Simulation summary

ZnAg4Ca5 in P4/mmm was studied in r2SCAN+D4, where its atomic volume equals 24.6 Å³ per atom.
NbZr3N3 in Cmcm was studied in r2SCAN+SOC, where its atomic volume equals 13.3 Å³ per atom.
Selenium substituting for phosphorus (Se_P) in Al4PAsSb2 in Amm2 (1 in 4) was studied in DFT-PBEsol (remark: doubtful), where its substitutional energy equals 0.28 eV.
A neutral nitrogen-site vacancy (V_N) (next to 2 Ca, 3 Hf and 1 Sc) in Hf2ScCaN4 in Imma (32-atom cell) was studied in DFT (r2SCAN), where its average DOS within approximately ±0.4 eV of the Fermi level equals 0.188 states/eV per atom.
a (11-20)-oriented Al3InP2As2 surface in R3m (6.0 Å film) was studied in rev-vdW-DF2 (remark: doubtful: it includes the strain energy of another functional's geometry), where its specific surface energy equals 0.92 J m-2.
The (100) surface of TiIn in Pmma (9.7 Å film) was studied in mTASK, where its computed band gap equals 0.00 eV.
Within hybrid DFT (HSE06), niobium substituting for scandium (Nb_Sc) in InNi2Sc in Fm-3m (25% Nb) is found to have an average DOS within approximately ±0.4 eV of the Fermi level of 0.484 states/eV per atom.
a (10-10)-oriented PbHgEu surface in P63mc (17.2 Å film) was studied in DFT-PBEsol (remark: doubtful: the average over energy may be far from the value at the Fermi level itself, and can even change the other way), where its average DOS within approximately ±0.2 eV of the Fermi level equals 1.639 states/eV per atom and its near-E_F spin polarization equals 81.88 %.
ZrSn2S2Se4 in Cm was studied in rVV10, where its Voigt–Reuss–Hill shear modulus equals 16.31 GPa, its polycrystalline Young's modulus (Hill) equals 41.88 GPa and its Poisson's ratio (Voigt–Reuss–Hill average) equals 0.284.
The (110) surface of ZrV4Ru5 in P4/mmm (6.3 Å film) was studied in hybrid DFT (HSE06), where its workfunction equals 4.64 eV.
a (110)-oriented Co3ZrHf2 surface in P4/mmm (8.8 Å film) was studied in HSE12s, where its average DOS within approximately ±0.2 eV of the Fermi level equals 0.515 states/eV per atom and its near-E_F spin polarization equals 1.39 %.
Within hybrid DFT (HSE06), the (110) surface of TiV2Ir in Ama2 (7.8 Å film) is found to have an average DOS within approximately ±0.2 eV of the Fermi level of 0.650 states/eV per atom.
a (110)-oriented Ni4Pd4Rh surface in I4/mmm (16.8 Å film) was studied in DFT-PBEsol, where its average nearest-neighbor distance equals 2.547 Å, its film thickness measured between the outermost atomic centers equals 14.89 Å and its minimum interatomic distance equals 2.455 Å.
Within DFT-PBEsol, the (110) surface of Ca2Ru3O8 in C2/m (14.9 Å film) is found to have a net spin moment of 0.05 μ_B/atom.
Within DFT-PBEsol, neutral boron at an interstitial site (B_i) in Pd9Fe2Nb in P4/mmm (48-atom cell) (remark: not the ground state) is found to have an average DOS within approximately ±0.4 eV of the Fermi level of 0.820 states/eV per atom, a near-E_F spin polarization of -47.04 %, a net spin magnetisation per cell of 34.17 μ_B and a highest spin magnetic moment among all atomic sites of 3.410 μ_B.
Cobalt substituting for zinc (Co_Zn) in ZnCu2GeTe4 in I-42m (1 in 4) was studied in DFT-PBEsol (remark: doubtful: two programs disagree under PBEsol), where its substitutional energy equals 1.16 eV.
A neutral S-on-Te antisite (site 2 of 5) in Cd5ZnSTe5 in P3m1 (36-atom cell, from the pure elements) was studied in r2SCAN+D4 (remark: doubtful: it includes the strain energy of another functional's geometry), where its formation energy equals -0.12 eV.
Ni4PtNb in F-43m was studied in MVS, where its computed band gap equals 0.00 eV.
Within rev-vdW-DF2, neutral antisite tantalum on the niobium sublattice (Ta_Nb) (site 1 of 5) in Nb7TaAsP7 in P2 (32-atom cell, from the pure elements) (remark: doubtful: it includes the strain energy of another functional's geometry) is found to have a formation energy of 0.08 eV.
Within HSE12s, a (11-20)-oriented Cu5Ni surface in P-3m1 (3.8 Å film) is found to have a computed band gap of 0.00 eV.
Within BEEF-vdW, aluminum substituting for zinc (Al_Zn) in ZnCuAgY3Mg3 in P3 (1 in 6) (remark: doubtful: it includes the strain energy of another functional's geometry) is found to have a substitutional energy of -0.14 eV.
The (100) surface of Cd2SeTe in Pmn21 (6.7 Å film) was studied in HSE06@PBE, where its computed band gap equals 2.17 eV.
Within DFT-PBEsol, indium substituting for palladium (In_Pd) in a sheet of PdGeS3 (1 in 4) is found to have an a-axis lattice constant of 3.491 Å, a cell parameter along the b axis of 5.992 Å and an average distance from the dopant site to its 4 nearest neighbors of 2.567 Å.
A neutral Sr vacancy in SrI4 in P-1 (30-atom cell) was studied in DFT (r2SCAN), where its computed widest DOS gap near the Fermi level E_F equals 1.546 eV and its computed HOMO-LUMO energy gap ΔE_HL equals 0.116 eV.
a (001)-oriented Pd5Se4 surface in P21/c (10.8 Å film) was studied in vdW-DF2 (remark: doubtful: it includes the strain energy of another functional's geometry), where its specific surface energy equals 0.35 J m-2.
A neutral carbon self-interstitial (C_i) in Nb3Ti2CN4 in P-6m2 (40-atom cell) was studied in DFT (r2SCAN), where its maximum displacement of a host atom from its unrelaxed position equals 1.668 Å.
a (100)-oriented matlockite-type BaFI surface in P4/nmm (11.5 Å film) was studied in LDA (VWN), where its computed band gap equals 3.63 eV.
Within PBEsol+D3(BJ), CsK2Br3 in Immm (remark: doubtful) is found to have an orientationally averaged effective hole mass (harmonic average) of 1.457 mₑ.
Within hybrid DFT (HSE06), a neutral fluorine-site vacancy (V_F) in GaBaNaF6 in P312 (27-atom cell) is found to have a maximum displacement of a host atom from its unrelaxed position of 0.196 Å.
Within rev-vdW-DF2, Ge6TeS5 in Cm (remark: doubtful) is found to have a m_e* of 0.36 mₑ.
Within hybrid DFT (HSE06), NbTa2VC4 in R-3m is found to have an average DOS within approximately ±0.2 eV of the Fermi level of 0.313 states/eV per atom.
A neutral tin-site vacancy (V_Sn) (site 1 of 3) in Sn4Pt3RhCa2 in P-4m2 (30-atom cell) was studied in rev-vdW-DF2, where its average DOS within approximately ±0.4 eV of the Fermi level equals 0.533 states/eV per atom.